DFT results

r²SCAN+U+rVV10 shifted to the HSE06 gap run on FeInO2Cl2 (space group Pmm2) finished: refractive index in the long-wavelength limit = 1.98, electronic part of the relative permittivity (ε_el) = 3.93, index of refraction at 589 nm = 2.06, zero-frequency electronic birefringence Δn(0) = 0.075, Δn at 589 nm = 0.092, ν_d = 16
r²SCAN+rVV10 shifted to the HSE06 gap run on Rb6BrCl2F3 (space group C2/m) finished: refractive index in the long-wavelength limit = 1.54, electronic part of the relative permittivity (ε_el) = 2.37, index of refraction at 589 nm = 1.55, zero-frequency electronic birefringence Δn(0) = 0.016, Δn at 589 nm = 0.018, ν_d = 54
r²SCAN+U shifted to the HSE06 gap run on Na2CeYO4 (space group P2/m) finished: refractive index in the long-wavelength limit = 1.84, electronic part of the relative permittivity (ε_el) = 3.37, index of refraction at 589 nm = 1.87, zero-frequency electronic birefringence Δn(0) = 0.113, Δn at 589 nm = 0.129, ν_d = 26
r²SCAN+rVV10 shifted to the HSE06 gap run on AsI (space group C2/m) finished: refractive index in the long-wavelength limit = 3.19, electronic part of the relative permittivity (ε_el) = 10.2, index of refraction at 589 nm = 3.91, zero-frequency electronic birefringence Δn(0) = 0.760, Δn at 589 nm = 1.466, energy at which direct absorption first reaches 1 per micrometre = 1.45 eV
r²SCAN+U shifted to the HSE06 gap run on MnTaO4 (space group P-1) finished: refractive index in the long-wavelength limit = 2.23, electronic part of the relative permittivity (ε_el) = 4.97, index of refraction at 589 nm = 2.31, zero-frequency electronic birefringence Δn(0) = 0.280, Δn at 589 nm = 0.323, ν_d = 17
r²SCAN shifted to the HSE06 gap run on beta-cadmium orthotellurate finished: refractive index in the long-wavelength limit = 1.96, electronic part of the relative permittivity (ε_el) = 3.85, index of refraction at 589 nm = 2.02, zero-frequency electronic birefringence Δn(0) = 0.008, Δn at 589 nm = 0.006, energy at which direct absorption first reaches 1 per micrometre = 3.35 eV
r²SCAN shifted to the HSE06 gap run on Ba2NF (space group I41/amd) finished: refractive index in the long-wavelength limit = 2.34, electronic part of the relative permittivity (ε_el) = 5.46, index of refraction at 589 nm = 2.42, zero-frequency electronic birefringence Δn(0) = 0.115, Δn at 589 nm = 0.323, energy at which direct absorption first reaches 1 per micrometre = 1.22 eV
r²SCAN+rVV10 shifted to the HSE06 gap run on C13H12N4O2 (space group P21/m) finished: refractive index in the long-wavelength limit = 1.88, electronic part of the relative permittivity (ε_el) = 3.55, index of refraction at 589 nm = 2.04, zero-frequency electronic birefringence Δn(0) = 0.668, Δn at 589 nm = 0.962, energy at which direct absorption first reaches 1 per micrometre = 2.41 eV
r²SCAN shifted to the HSE06 gap run on RbH2Cl3 (space group C2/c) finished: refractive index in the long-wavelength limit = 1.59, electronic part of the relative permittivity (ε_el) = 2.53, index of refraction at 589 nm = 1.61, zero-frequency electronic birefringence Δn(0) = 0.135, Δn at 589 nm = 0.144, ν_d = 48
r²SCAN+rVV10 shifted to the HSE06 gap run on C22H16Cl2CuN8O8 (space group P-1) finished: refractive index in the long-wavelength limit = 1.81, electronic part of the relative permittivity (ε_el) = 3.29, index of refraction at 589 nm = 1.87, zero-frequency electronic birefringence Δn(0) = 0.491, Δn at 589 nm = 0.566, ν_d = 19
r²SCAN shifted to the HSE06 gap run on BaB2S4 (space group Cc) finished: refractive index in the long-wavelength limit = 2.17, electronic part of the relative permittivity (ε_el) = 4.71, index of refraction at 589 nm = 2.25, zero-frequency electronic birefringence Δn(0) = 0.110, Δn at 589 nm = 0.120, ν_d = 20
r²SCAN shifted to the HSE06 gap run on HoAuO3 (space group P21/m) finished: refractive index in the long-wavelength limit = 2.33, electronic part of the relative permittivity (ε_el) = 5.42, index of refraction at 589 nm = 2.43, zero-frequency electronic birefringence Δn(0) = 0.339, Δn at 589 nm = 0.382, energy at which direct absorption first reaches 1 per micrometre = 3.02 eV
r²SCAN+rVV10 shifted to the HSE06 gap run on Na2PdTe2 (space group Cmc21) finished: refractive index in the long-wavelength limit = 3.03, electronic part of the relative permittivity (ε_el) = 9.19, index of refraction at 589 nm = 3.74, zero-frequency electronic birefringence Δn(0) = 0.945, Δn at 589 nm = 1.337, energy at which direct absorption first reaches 1 per micrometre = 1.64 eV
r²SCAN+U shifted to the HSE06 gap run on Ra2MnNpO6 (space group Fm-3m) finished: refractive index in the long-wavelength limit = 2.31, electronic part of the relative permittivity (ε_el) = 5.34, index of refraction at 589 nm = 2.51, energy at which direct absorption first reaches 1 per micrometre = 2.71 eV, calculated absorption threshold measured from the band-gap energy = 0.08 eV, energy at which direct absorption first reaches 10 per micrometre = 2.94 eV
r²SCAN+U+rVV10 shifted to the HSE06 gap run on RbMnSn2Cl8 (space group P-1) finished: refractive index in the long-wavelength limit = 2.07, electronic part of the relative permittivity (ε_el) = 4.31, index of refraction at 589 nm = 2.05, zero-frequency electronic birefringence Δn(0) = 0.266, Δn at 589 nm = 0.333, energy at which direct absorption first reaches 1 per micrometre = 1.57 eV
r²SCAN+rVV10 shifted to the HSE06 gap run on Rb2Ge3Br8 (space group C2/m) finished: refractive index in the long-wavelength limit = 2.06, electronic part of the relative permittivity (ε_el) = 4.25, index of refraction at 589 nm = 2.16, zero-frequency electronic birefringence Δn(0) = 0.051, Δn at 589 nm = 0.067, ν_d = 14